[ωB97X-D3(BJ)] the gas-phase protolysis TaBr4F + HF → TaBr3F2 + HBr: length of the first reactant's tantalum–bromine bond undergoing reaction = 2.41 Å, Ta-Br Mayer BO (reacting bond, reactant 1) = 1.21, Hirshfeld charge of Ta in the first reactant = 0.56 e, second reactant's reacting H–F bond length = 0.93 Å, H–F Mayer bond order in the second reactant (reacting bond) = 0.97